SiH4 adsorbate on a fluorinated wurtzite-type ZnO(10-10) slab, 11.9 F atoms/nm² (coverage 0.75 per nm², intact) was studied in r2SCAN+rVV10 (remark: the surface is metastable, as it has a lower form), where its min. d(H–Zn), adsorbate H to surface Zn equals 2.08 Å and its largest change in Si–H bond distance upon adsorption equals 0.026 Å.

the gas-phase dissociative ionization e⁻ + Rh(hfac)(C2H4)2 → Rh(C2H4)2⁺ + hfac + 2 e⁻ (hfac: hexafluoroacetylacetonato) was studied in r2SCAN-D4//ωB97X-D3(BJ) (remark: not checked against measurements; a ground state's spin is unsure), where its 0 K thermochemical threshold energy equals 11.07 eV.

Within DFT-HSE06, the Cr(B) defect in zinc-blende boron monophosphide (F-43m, no. 216) (neutral, 3 unpaired electrons) (remark: rough, as its electronic state depends on the k-points) is found to have a shortest Cr–P distance around Cr (×4) of 2.20 Å.

Within DFT-r2SCAN, a single F-for-O substitution in an amorphous oxide with cation composition In:Ga:Zn = 2:2:1 (at an O site originally bonded to Ga at 1.93 Å, In at 2.09 Å, Zn at 2.15 Å, In at 2.15 Å, Fermi level at the conduction band minimum, against ½F2 and ½O2) (remark: a learned potential made the glass; not checked against measurements; one site in one model) is found to have an E_form, charge state +1 of -1.17 eV.

Within r2SCAN with half a core hole, an O atom (neighbours Zn at 1.99 Å (which has 4 O), Zn at 2.04 Å (5 O), Zn at 2.05 Å (5 O), In at 2.14 Å (5 O); 3.56 Å from the defect) at an O vacancy (charge 0; the missing O was bonded to 2 In and 2 Zn; nearest metals In at 1.7 Å, Zn at 2.3 Å, In at 2.5 Å, Zn at 2.6 Å and Zn at 3.1 Å) in indium zinc oxide (amorphous, 1 In per 3 Zn) (1 eV broadening, energy scale calibrated to ZnO's measured peak) (remark: such values missed their lab check; a learned potential made the glass; it may ionize in a larger cell; includes a lasting rearrangement of the glass) is found to have a X-ray absorption onset E_onset at the O K edge (0.25 Mb criterion) of 531.20 eV, a centroid energy of the O K-edge absorption spectrum between 528 and 548 eV of 538.57 eV and an energy of the sole O K-edge XANES peak of 537.0 eV.

Within DD-PBE0 on HSE06 geometries, Fe on Ti's site in anatase TiO2 (I41/amd) (charge +1, spin 3/2, about D2d symmetry, nucleus: O with 3 Ti at 1.93 to 1.97 Å, 4.24 Å from the atom with the most spin, mean of 8 alike) (remark: a lower, rearranged state exists) is found to have an isotropic hyperfine interaction with the oxygen-17 nucleus of -0.13 MHz, an anisotropic ¹⁷O hyperfine coupling constant b (A∥ = a + 2b) of -0.24 MHz, an e²qQ/h for ¹⁷O of -1.14 MHz and a net spin within the atom's Voronoi cell of 0.002 electrons.

Within B2GP-PLYP-D3(BJ)//ωB97X-D3(BJ), the gas-phase dissociative ionization e⁻ + GeCl2(OiPr) → GeCl(OiPr)⁺ + Cl + 2 e⁻ (remark: not checked against measurements) is found to have a 0 K thermochemical threshold energy of 11.17 eV.

Within ωB97X-D3(BJ), the reaction of BBr3 with N2H4 to form BBr2NHNH2 and HBr in the gas phase is found to have a distance between the B and Br atoms of the reacting bond in the first reactant of 1.89 Å, a MBO of the reacting B–Br bond in reactant 1 of 1.38, a B Hirshfeld charge (first reactant) of 0.09 e, a H–N interatomic distance for the bond undergoing reaction in the second reactant of 1.02 Å and a H-N Mayer BO (reacting bond, reactant 2) of 0.99.

Within r2SCAN+rVV10, wurtzite ZnO containing 16.7 at.% beryllium relative to total cations (stress-free, one quasi-random Zn40Be8O48 cell, uniform polarization reversal through the layered hexagonal structure) (remark: this method missed its lab check; real films switch at far lower fields) is found to have an ideal coercive field from the steepest point of the switching energy profile, forward of 23.4 MV/cm and an ideal coercive field from the steepest point of the switching energy profile, backward of 23.6 MV/cm.

Within transition-state theory on rev-vdW-DF2//r2SCAN+rVV10, the etch step (*Si)(*SiH)SiF2 + HF(g) + NH3(g) → (*SiH)SiF3 + *SiH + NH3(g) (HF breaking the Si-Si back bond, with NH3 as the proton's relay; once the site has reacted with 1 HF) on Si(110), with one H on each top Si atom (1.25 nm² cell) (remark: r2SCAN+rVV10 missed its lab check on barriers) is found to have a log10 of the rate constant of crossing the barrier in s⁻¹ (from an intermediate, 25 °C) of 9.1, a log10 of the rate constant of crossing the barrier in s⁻¹ (from an intermediate, 250 °C) of 10.6 and a log10 of the rate constant of crossing the barrier in s⁻¹ (from an intermediate, 600 °C) of 11.4.

Within DFT-HSE06, a silicon vacancy near the interface between SiO2 and Si0.75Ge0.25(110) strained to the Si lattice (4.5 Å into the Si0.75Ge0.25 from interface 2, at a site bonded to 1 Ge + 3 Si) (remark: one site in one model; a broken-symmetry spin state; this method missed its lab check; includes rebonding) is found to have a vertical charge transition level above the Si0.75Ge0.25 VBM (charge 0 → -1) of 0.69 eV, an E(q = -1, geometry of q = 0) − E(q = -1, relaxed geometry) of 0.27 eV, a vertical charge transition level above the Si0.75Ge0.25 VBM (charge -1 → 0) of 0.13 eV, an E(q = 0, geometry of q = -1) − E(q = 0, relaxed geometry) of 0.30 eV and a mass-weighted structural difference between the equilibrium geometries in charge states 0 and -1 of 2.5 amu^½ Å.

Within a mean-field microkinetic model on optB88-vdW//rev-vdW-DF2 (worse than guessing on published processes), thermal Mo ALD on Mo(110) (MoO2(acac)2/purge/(CH3)2NNH2/purge) (doses: 10 Pa for 2 s then 100 Pa for 10 s, with 5 s purges, acac: acetylacetonate) (remark: this model missed its lab check; the model has no sink for the precursor's carbon, so any that stays limits growth; no growth of Mo, with solid C favoured; that may be false, as this functional puts deposition too far uphill) is found to have a net growth per cycle (GPC) of Mo at 100 °C of 0.00 atoms/nm², a net growth per cycle (GPC) of Mo at 200 °C of 0.00 atoms/nm², a net growth per cycle (GPC) of Mo at 300 °C of 0.00 atoms/nm² and a net growth per cycle (GPC) of Mo at 400 °C of 0.00 atoms/nm².

Within DFT-HSE06, interstitial H near the a-HfO2/a-InGa3Zn2O8 interface (0.6 Å into the amorphous InGa3Zn2O8 from interface 2, bonded to 1 O at charge +1, bonded to 1 Ga + 1 Hf at charge -1) (remark: one site in one model; this method missed its lab check) is found to have an isotropic part of the 17O hyperfine tensor at the atom with the largest spin, charge state 0 of -45.3 MHz.

Within r2SCAN+rVV10, the band of the symmetric C-H stretch of CH3 bonded to N (3 modes per cell) at the reacting site after the step O-H* + Hf(NEtMe)4 → O-Hf(NEtMe)3* + HNEtMe on α-cristobalite SiO2(101) with 4.9 single silanols per nm² (1.6 nm² cell) (remark: such values missed their lab check in r2SCAN+rVV10; the product may have lower forms) is found to have an intensity-weighted average harmonic wavenumber of 2928 cm⁻¹, a Morse estimate of the anharmonic vibrational wave number of 2797 cm⁻¹ and a harmonic vibrational frequency upon H-to-D isotopic substitution of 2106 cm⁻¹.

Within harmonic transition-state theory on optB88-vdW//rev-vdW-DF2, the reaction Al(MeCp)Cl* → AlCl* + (MeCp)* on Al/Sc-terminated Al3Sc(111) (remark: the same calculation in rev-vdW-DF2 missed its lab check on barriers; the saddle is mainly another motion than the bond's breaking) is found to have a decadic logarithm of the forward rate coefficient in s⁻¹ at 200 °C of 9.1, a decadic logarithm of the forward rate coefficient in s⁻¹ at 300 °C of 9.6, a decadic logarithm of the forward rate coefficient in s⁻¹ at 400 °C of 10.0 and a 300 °C reverse rate constant per site at unit coverages, log10(k/s⁻¹) of 5.9.

Within optB88-vdW//rev-vdW-DF2, the dissociation of adsorbed SiF3CH3 into adsorbed CH3 and SiF3 on the Si-terminated (112) surface of tetragonal MoSi2 (remark: the same calculation in rev-vdW-DF2 missed its lab check) is found to have an activation energy from the adsorbed reactant of 1.61 eV and an E_TS − E(gas-phase reactant) of 1.22 eV.